First-principles data

[r²SCAN with HSE06 band edges] SrGaTaO5 (C2/c, monoclinic), N_O center, 8f site at (0.1, 0.2, 0.6), most favorable growth conditions for the defect: energy of defect formation with the Fermi level at the gap centre = 2.25 eV
[HSE06] silicon carbide (P3m1, trigonal), H_i center: (+/-) charge transition level above the VBM = 1.74 eV, (+/-) charge transition level below the CBM = 0.89 eV
[r2SCAN] high-temperature trivanadium pentoxide, (10-1)-oriented surface, terminated by half a plane of O, with O and V beneath: outward relaxation of surface O atoms relative to the slab center = -0.14 Å
[r²SCAN+rVV10] Sn3Te4 (C2/m, monoclinic): strain ε of the layer when freed from the bulk = -0.2 %, centre-to-centre layer separation in the crystal = 14.02 Å, distance of closest approach between atoms of different layers = 3.86 Å